According to harmonic transition-state theory on rev-vdW-DF2, the reaction CH2C(CH2)NC* → CH2CCH2* + CN* on Ni-terminated δ-Ni2Si(100) (axes b < a < c) precovered with 7.6 Si per nm² (slab area 1.05 × 10⁻¹⁴ cm² per cell) (remark: this method missed its lab check on clean surfaces' barriers; the barrier may be too high, as the path starts above the reactants' lowest state) has a decadic logarithm of the forward rate coefficient in s⁻¹ at 200 °C of 0.1, a decadic logarithm of the forward rate coefficient in s⁻¹ at 300 °C of 2.5, a decadic logarithm of the forward rate coefficient in s⁻¹ at 400 °C of 4.2 and a log10 of the reverse rate coefficient in s⁻¹ per surface site at 300 °C, for unit coverages of the reacting species of 3.3.
According to PBEsol on r2SCAN+rVV10 geometries, a (001)-oriented polar orthorhombic Hf$_{0.5}$Zr$_{0.5}$O$_2$ film (space group Pca2_1) between two short-circuited RuAl(110) electrodes (8 cation planes thick, ordered alloy, CsCl-type RuAl strained to fit the film, abrupt single-domain model, polarization counted from cubic fluorite, with 1/2 O removed and 1/2 F added for each outermost cation at its top interface, polarized toward the top interface) (remark: not checked against measurements; includes any change in the interface's reconstruction) has an energy change from the stoichiometric interface (relative to O2 and F2 at 0 K, uncorrected) of -0.11 eV per O replaced.
According to optB88-vdW//rev-vdW-DF2, Ni(CH3CH(CH2)NC(CH3)NCH(CH3)CH3)(iPr-amd) adsorbed on Ni/Si-terminated NiSi(010) (axes b < a < c) (iPr-amd: N,N'-diisopropylacetamidinate) (remark: the same calculation in rev-vdW-DF2 missed its lab check; the surface itself rearranges; some starts fell apart, so it may be short-lived) has a formation energy (reference phases: Ni(s), CH$_4$(g), NH$_3$(g), H$_2$(g)) of 9.90 eV.
According to r2SCAN+rVV10, the band of the C-H stretch of CH bonded to two C and Ru (4 modes per cell) at the reacting site before the step O-H* + O-Ru(EtCp)* → (O)2Ru* + EtCpH (earlier: Ru(EtCp)(dmpd) binds at O-H and loses dmpd as Hdmpd; dmpd = 2,4-dimethylpentadienyl) on a-SiO$_2$ terminated by OH at an areal density of 4.1 nm⁻² (computational cell 1.5 nm² in area) (remark: such values missed their lab check in r2SCAN+rVV10; one small patch, and a learned potential made the glass) has a harmonic band position averaged over modes with intensities as weights of 3210 cm⁻¹, an anharmonic frequency (Morse estimate) of 3083 cm⁻¹ and a harmonic frequency with H replaced by D of 2378 cm⁻¹.
At the hybrid DFT (HSE06) level, a substitutional iron impurity at the titanium site (FeTi) in rutile (titania) (net magnetization 3 μB (q = +1), 4 μB (q = 0)) (remark: one charge is never the lowest (negative U); the spin is unsure; a lower electronic state was found; depends on the cell's size; the host also self-traps holes; such energies were too low in their lab check) shows a vertical photoionisation energy for hole release from charge state +1 of 1.65 eV.
At the HSE06 on r2SCAN geometries level, a Ga atom (bonded to 5 O; 3.75 Å from the defect) at an O vacancy holding one H (charge -1; as H on metal; the missing O was bonded to 3 Ga; nearest metals Ga at 2.0 Å, Ga at 2.0 Å, Ga at 2.6 Å, Ga at 2.7 Å and Ga at 3.0 Å) in amorphous Ga2O3 (remark: such values missed their lab check; a learned potential made the glass; metals trap two of the electrons) shows a ⁷¹Ga quadrupole coupling C_Q (eQV_zz/h) of 20.9 MHz.
According to DFT (r2SCAN), a Zn atom (bonded to 4 O; to 5 O without the defect; 2.42 Å from the defect) at an O vacancy (charge +2; the missing O was bonded to 1 In, 1 Ga and 1 Zn; nearest metals In at 2.2 Å, Ga at 2.3 Å, Zn at 2.4 Å, Zn at 3.2 Å and Zn at 3.3 Å) in non-crystalline In–Ga–Zn oxide with [In]:[Ga]:[Zn] = 1:1:2 (remark: not checked against measurements; a learned potential made the glass; without the cell's charged background, about 0.2 eV higher per unit of positive charge; with the core hole its sign may differ) has an initial-state contribution to the Zn 1s binding energy shift from the average over Zn atoms in the defect-free film of 0.19 eV and a Zn 1s binding energy shift without final-state effects, relative to the same atom in the absence of the defect of 0.32 eV.
According to binary-encounter-Bethe (BEB) theory on G0W0 levels//ωB97X-D3(BJ), gaseous Mo(EtCp)(CO)(NO) (name: carbonyl(ethylcyclopentadienyl)(nitrosyl)molybdenum) (remark: not checked against measurements) has a total EI cross section (50 eV) of 28.7 Å², a total EI cross section (70 eV) of 30.4 Å², a total EI cross section (100 eV) of 29.7 Å², a total EI cross section (200 eV) of 23.8 Å², a total EI cross section (500 eV) of 14.1 Å² and a total EI cross section (1000 eV) of 8.61 Å².
At the HSE06 ΔSCF level, an added C atom (bonded to 3 C at 1.55 to 1.57 Å; 2.3 Å into the 4H-SiC from the interface) at C on Si's site (charge -1; spin moment 1 μB; 2.3 Å into the 4H-SiC from the interface) in a stack of SiO2 on 4H-SiC(1-100) (remark: atoms' shifts narrowly missed their lab check; one small model of the interface; the mean of any spin-split line; includes a move of the unpaired electrons, which photoemission may not show) shows a C 1s BE shift (reference: mean peak position inside defect-free 4H-SiC) of 1.46 eV.
At the ωB97M-V/SMD//B3LYP-D4 with 12 explicit outer waters level, the reaction [Rh(H$_2$O)$_6$]³⁺ + C$_3$H$_4$N$_2$ ⇌ [Rh(C$_3$H$_4$N$_2$)(H$_2$O)$_5$]³⁺ + H$_2$O in aqueous solution (ligand, in any protonation state: imidazole) (remark: this method missed its lab check; the method's mean absolute error on like measurements is 2.5 log units) shows a base-10 logarithm of the binding constant K at 25 °C of 11.8 and a standard molar Gibbs energy of reaction at 25 °C of -67.6 kJ/mol.
At the hybrid DFT (HSE06) level, a substitutional carbon impurity at the oxygen site (CO) in monoclinic zirconium oxide (O site, CN = 3 (Zr), d$_{avg}$ = 2.09 Å, M = 1 μB (q = +5), 0 μB (q = +4), metastable at q = +4) (remark: it has rearranged away from the named sites; one charge is never the lowest (negative U)) shows a (5+/4+) charge transition level above the VBM of 2.61 eV and a (5+/4+) charge transition level below the CBM of 2.68 eV.
At the r2SCAN+rVV10 level, a wurtzite Al$_{0.67}$Sc$_{0.33}$N(0001) capacitor with short-circuited Pt(111) electrodes (8 cation planes thick, ordered alloy with zigzag chains of the rarer cation, fcc Pt strained to fit the film, abrupt single-domain model, polarized from bottom to top, with one N vacancy in the layer of cation plane 4 from the bottom, one per 55 Å², neutral cell, planes counted from the interface that the polarization points away from) (remark: not checked against measurements) shows a cation ⟨q$_{Bader}$⟩ in cation layer 7 of 2.23 e and a cation ⟨q$_{Bader}$⟩ in cation layer 8 of 2.18 e.
At the DFT (r2SCAN) level, oxygen vacancy (V_O) in amorphous indium gallium zinc oxide with In:Ga:Zn = 1:4:1 (site mean) (remark: a learned potential made the glass; not checked against measurements) shows a lowest single-hop barrier, charge +2, vacancy moving of 0.65 eV.
According to HSE06 (partly with r2SCAN force constants) + T-matrix, an interstitial platinum atom (Pt$_\text{i}$) in 2H-aluminum nitride (zero net charge) (remark: not checked against measurements) has a lowest phonon scattering resonance frequency (sharp or broad) from phase-shift analysis of 1.5 THz.
At the rev-vdW-DF2//r2SCAN+rVV10 level, the reaction Y* + 3 F* + 3 Al(CH3)3(g) → Y(CH3)3(g) + 3 AlF(CH3)2(g) at the added Y atom (originally bonded to 6 F) on (010) surface of YF$_3$ with one extra YF$_3$ unit (periodic surface cell, 1.66 nm² in area) (remark: r2SCAN+rVV10 missed its lab check on which materials etch) shows an overall energy of reaction per atom etched of 4.81 eV.
According to HSE06 on r2SCAN geometries, an O atom (bonded to 1 In and 3 Zn; 3.23 Å from the defect) at interstitial H (charge +1; as a hydroxyl; nearest metals Zn at 2.4 Å, In at 2.7 Å, In at 2.8 Å, In at 3.0 Å and In at 3.5 Å) in amorphous InZnO_x (In/Zn = 5/1) (remark: such values missed their lab check; a learned potential made the glass) has a C_Q(¹⁷O) of -2.38 MHz.
According to HSE06 ΔSCF on r2SCAN geometries, an O atom (of a hydroxyl; neighbours In at 2.24 Å (which has 3 O), In at 2.29 Å (5 O), In at 2.33 Å (7 O); H at 0.994 Å; 0.99 Å from the defect) at interstitial H (charge -1; as a hydroxyl; nearest metals In at 2.6 Å, In at 2.6 Å, In at 2.6 Å, Ga at 2.8 Å and In at 2.9 Å) in amorphous InGaO_x (In/Ga = 2/1) (remark: a learned potential made the glass; it may ionize in a larger cell; metals trap two of the electrons, and in HSE06 such forms are almost never as stable as charge +1; without the cell's charged background, about 0.2 eV higher per unit of positive charge) has an O 1s core-level binding energy shift relative to the O average in the defect-free film of 0.56 eV.
At the binary-encounter-Bethe (BEB) theory on Hartree-Fock orbitals with an ωB97M-V threshold level, gaseous AsS (name: arsenic monosulfide) (remark: this method missed its lab check) shows a total electron-impact ionization cross section at the peak of 7.92 Å².
According to r2SCAN ΔSCF on r2SCAN+rVV10 geometries, a Ga atom (in a molecule with no bond to the surface; bonded to 3 C) of intact adsorbed GaEt3 on Ru(0001), with a full layer of H in fcc hollows (coverage 0.99 per nm²) (remark: not checked against measurements; a charge-transfer final state, so the main line may lie higher) has a ΔBE(Ga 2p3/2) + Φ(adsorbate-free surface), relative to Ga coordinated to 3 C in gaseous GaEt3 of -1.55 eV and a final-state (screening) part of the Ga 2p3/2 shift (relative to Ga bonded to 3 C in gaseous GaEt3, after adding the adsorbate-free surface's work function) of -1.61 eV.
According to rev-vdW-DF2, C$_2$H$_6$ on the (100) surface of iridium (remark: this method missed its lab check on binding energies) has an adsorption Gibbs free energy ΔG$_{ads}$(T, p) at T = 200 °C and p = 10 Pa, harmonic approximation of 0.65 eV, an adsorption Gibbs free energy ΔG$_{ads}$(T, p) at T = 300 °C and p = 10 Pa, harmonic approximation of 0.84 eV and an adsorption Gibbs free energy ΔG$_{ads}$(T, p) at T = 400 °C and p = 10 Pa, harmonic approximation of 1.03 eV.
According to DFT (r2SCAN), a carbon–selenium defect pair (CAs–SeAs) in zinc-blende gallium(III) arsenide (F$\bar{4}$3m) (charge 0, atom: Se with 4 Ga at 2.54 to 2.69 Å, part of the defect) has a net Bader charge on Se in the ground state of -0.75 e.
According to hybrid DFT (HSE06), a substitutional chromium impurity at the gallium site (CrGa) in wurtzite gallium(III) nitride (charge -1, spin 2, about C3v symmetry, nucleus: Ga with 4 N at 1.92 to 1.97 Å, 3.17 Å from the atom with the most spin, mean of 3 alike) (remark: the isotropic part lacks core polarization) has a smallest-magnitude principal value of the ⁶⁹Ga hyperfine tensor of 19.3 MHz, an intermediate-magnitude principal value of the ⁶⁹Ga hyperfine tensor of 19.7 MHz and a gallium-69 hyperfine parameter along the principal axis of strongest coupling of 22.2 MHz.
At the r2SCAN+rVV10 on rev-vdW-DF2 geometries level, an ordered monolayer of C6H6O (R-OH → RO* + H*, R = phenyl, H* on a surface anion) on bare tetragonal SrTiO3(001), SrO-ended (4.95 molecules per nm², 3 per cell) (remark: this kind of calculation missed its lab check; such changes were mostly too negative) shows a work function shift ΔΦ on coating (vacuum-level step, excluding band bending) of 3.00 eV.
According to PW6B95-D3(BJ)//ωB97X-D3(BJ), the vapor-phase conversion of NbHCl$_4$ and SiH$_4$ into NbH$_2$Cl$_3$ and SiH$_3$Cl by exchange of ligands (remark: not checked against measurements) has an enthalpy change from reactants to products at 298 K of 48.8 kJ/mol.
At the DFT (r2SCAN) level, a substitutional silver impurity at the phosphorus site (AgP) in molybdenum phosphide (P$\bar{6}$m2) (remark: not checked against measurements) shows a dissolution energy of Ag with elemental bulk Ag and P as reference states of 4.16 eV.
According to optB88-vdW//rev-vdW-DF2, the dissociation of adsorbed SiH$_3$CH$_3$ into adsorbed CH$_3$ and SiH$_3$ on Si-terminated TaSi$_2$(10$\bar{1}$2) with 17.7 preadsorbed Ta atoms per nm² (slab area 1.53 × 10⁻¹⁴ cm² per cell) (remark: the same calculation in rev-vdW-DF2 missed its lab check on clean surfaces' barriers; the layer has a lower arrangement that the search missed; the barrier may be too high, as the path starts above the reactants' lowest state; the clean surface's value is doubtful) has a TS energy shift, covered minus clean surface, gas-referenced of -2.52 eV.
According to RPBE on r2SCAN geometries, substitutional antimony on an zirconium site in a-Cu$_{50}$Zr$_{50}$ (mean of the per-site values) (remark: not checked against measurements; a learned potential made the glass; only 1 site gave a value; sites were chosen for an easy hop of the host's atom) has a solute–vacancy binding energy for an adjacent Zr vacancy (positive = attraction) of 0.10 eV and a ΔE‡ for the hop into a neighboring Zr vacancy of 0.46 eV.
According to DFT (r2SCAN), Cr on Hf's site in HfZrO4 (Pc) (net spin 2 μB at charge 0 and 3 μB at charge -1) (remark: such barriers missed their lab check, and real ones can be far lower) has a height of the crossing point above the initial-state minimum in the configuration coordinate diagram, electron capture at q = 0 of 0.81 eV and an activation barrier for capture of an electron at charge 0, Marcus model of 0.97 eV.
According to LAK on r2SCAN geometries, ZnSe (F-43m) with As on 3.12% of the Se sites (6.9×10²⁰ cm⁻³) (periodic array of neutral dopants, at the undoped r2SCAN lattice, no spin-orbit coupling) (remark: not checked against measurements) has a valence band maximum relative to the Fermi level of 0.098 eV and a height of the conduction-band minimum (CBM) above the Fermi energy of 2.293 eV.
At the r2SCAN on HSE06 geometries level, a substitutional technetium impurity at the tin site (TcSn) in rutile stannic oxide (P4$_2$/mnm) (charge +2, spin 1/2, about D2h symmetry, nucleus: O with 3 Sn at 2.04 to 2.10 Å, 3.78 Å from the atom with the most spin, mean of 4 alike) (remark: in a test radical the isotropic part was over 25% off the all-electron value) shows a ¹⁷O hyperfine coupling (A$_{xx}$ + A$_{yy}$ + A$_{zz}$)/3 of -8.22 MHz and a uniaxial hyperfine constant b of the oxygen-17 nucleus (A∥ = a + 2b) of -2.10 MHz.
At the PBEsol at r2SCAN's lattice level, an oxygen–oxygen defect pair (O$_\text{i}$–O$_\text{i}$) in bixbyite indium sesquioxide (charge -2, C1 symmetry, local vibrational mode: the 2nd highest of 5) (remark: its lab check passed, but had no case like this) shows a vibrational wavenumber in the harmonic approximation using a cell with 80 sites and a single k point of 695 cm⁻¹.
According to PBE0-D3(BJ)//ωB97X-D3(BJ), the product complex of the gas-phase ligand exchange Ta(CH3)4Cl + Al(CH3)3 → Ta(CH3)5 + Al(CH3)2Cl (singlet) (remark: not checked against measurements) has a ΔH(298 K) relative to separated reactants of -44.9 kJ/mol.